First-principles data

Ba2CdOsO6 (Fm-3m) by MACE-MPA-0 (machine-learned potential) -> VRH shear modulus G 45.89 GPa, Hill-averaged Young's modulus 121.3 GPa, single-crystal elastic constant C11 180.2 GPa, single-crystal elastic constant C12 80.40 GPa, single-crystal elastic constant C44 43.40 GPa, Poisson's ratio ν<sub>H</sub> in the Hill approximation 0.322
Au<sub>3</sub>NiTi<sub>4</sub> (#123) by MACE-MPA-0 (machine-learned potential) -> E<sub>f</sub> -0.34 eV per atom